Calculated properties

According to PBEsol, CaCrRh$_2$ in P4/mmm (pressurized to 6 GPa) has a volume per atom of 15 Å³ per atom. According to HSE12, Ca$_2$Pd$_2$Ag in C2/c has a calculated bandgap energy of 0.0 eV. At the PBEsol level, CoNi$_2$Ag$_3$In$_6$ in Pm shows a mass per unit volume of 9.304 g cm⁻³, an average nearest-neighbour interatomic distance of 2.673 Å, a unit-cell edge length a of 7.060 Å, a length of lattice vector b of 2.931 Å, a unit cell dimension c of 10.80 Å and a ∠(a, c) of the conventional cell of 108.3 °. At the LDA level, MgCdSe$_2$ in P4/mmm shows a θ$_D$ from elastic constants of 309.6 K.